First-principles data

According to r2SCAN+rVV10, the reaction Si2H5* → SiH* + SiH4(g) (elimination from an adsorbed fragment; the group's SiH3 leaves with one of its own H atoms) at two bonded surface atoms (Si-Si2H5 and Si-H) on hydrogen-passivated silicon (110) surface outside the reaction site (in-plane supercell area 1.25 nm²) has a zero-point vibrational contribution to the energy of reaction to the separated products of -0.07 eV. At the r2SCAN+rVV10 level, the reaction SiH2Cl* → SiH2* + Cl* (decomposition of an adsorbed fragment; the group's Cl moves to a surface Si atom that is three or more bonds from its site, and its Si atom bonds to a surface Si atom that is two bonds from its site) at the two atoms of one dimer (Ge-SiH2Cl and Ge-Cl) on Si(001)-(2×1) with no spectator adsorbates around the reaction site (in-plane supercell area 2.36 nm²) (remark: a state with two lone dangling bonds may have a lower, spin-polarized form) shows a difference in zero-point energy between products and reactants (products minus reactants) of 0.00 eV.